First-principles data

r²SCAN+rVV10 run on bis(N,N'-diisopropylacetamidinato)manganese adsorbed on α-cristobalite SiO2(101) with 4.9 single silanols per nm², coverage 0.61 per nm², intact (remark: at best metastable, as a reacted form is lower in r2SCAN+rVV10) finished: shortest donor-H-to-acceptor distance in O-H···N hydrogen bonds from the surface = 1.63 angstrom, largest C-N bond length change, adsorbed minus free molecule = 0.036 angstrom, largest Mn-N bond length change, adsorbed minus free molecule = 0.025 angstrom